diamond-cubic germanium, Au substitutional (Au(Ge)), minimum-energy configuration at every charge state
functional: DD-r2SCAN
remark: the spin is unsure
transition level above valence band (+1/0): 0.04 eV
pressure coefficient of the transition level's height above the valence band (+1/0): 4 meV/GPa
pressure coefficient of the transition level's depth below the conduction band (+1/0): 44 meV/GPa
measured: Ge (Fd-3m): defect level above the valence band = 0.053 eV (for Au, donor)

θ-Al2O3 (space group C2/m), F on O's site, on the O site with 3 Al neighbours at a mean 1.79 Å, net spin 0 μB at charge +1 and 1 μB at charge 0, in a metastable form at charge +1
functional: DD-r2SCAN
remark: one charge is never the lowest (negative U)
transition level above valence band (+1/0): 7.17 eV
transition level below conduction band (+1/0): 1.48 eV